Simulation summary

GGA-PBE gives A15 GaNb₃ a density of states within about 0.2 eV of the Fermi level of 1.554 states/eV per atom.

GGA-PBEsol gives α-LiFeO2-type lithium indate (+2% [001] uniaxial strain) a mean transverse strain of -0.425 %.

PBE+SOC predicts that Al₂GaRu₂Pt [Cmmm] has a density of states at the Fermi level of 0.220 states/eV per atom.

GGA-PBEsol predicts that Zn2InAl3 [Fmm2] (on the lattice of Cu2InAl3) has a density of states within about 0.2 eV of the Fermi level of 0.348 states/eV per atom.

GGA-PBE gives a sheet of NbOBrI (-0.75% biaxial strain in its plane) a hole mass (harmonic mean over directions) of 5.443 m_e, an energy relative to the unstrained cell of 1.018 meV/atom and a mean in-plane stress, positive in tension of -0.580 N/m.

r²SCAN gives Mn₃CdK₄F₁₂ [Cmmm] a magnetic moment of 0.25 μB per atom.

GGA-PBE predicts that Ga₂NiPt [P4/mmm] (under biaxial strain of +2.4% in the (001) plane, other dimensions fixed) has a density of states within about 0.2 eV of the Fermi level of 0.469 states/eV per atom.

DFT-LDA predicts that BiInS₂ [P6̄m2] has a density of states within about 0.2 eV of the Fermi level of 0.230 states/eV per atom and a mean Fermi velocity of 3.969 10⁵ m/s.

GGA-PBE gives Ge₂Si [C2/m] (P = 8 GPa) a lowest optical phonon at the zone centre (negative if imaginary) of 75.81 cm⁻¹.

GGA-PBE gives CsCl-type RuSi [Pm-3m] a volume of 12.7 Å³ per atom.

GGA-PBE predicts that TaTiCSi [R3m] (P = 1.5 GPa) has a change in volume of -0.821 %.

DFT-LDA gives In₄Ag₆AuPd [Cm] a volume of 17.5 Å³ per atom.